First-principles data

the gas-phase ligand exchange TaH2I3 + AlH3 → TaH3I2 + AlH2I; r²SCAN-D4//ωB97X-D3(BJ) (remark: not checked against measurements); reaction enthalpy at 298 K 7.4 kJ/mol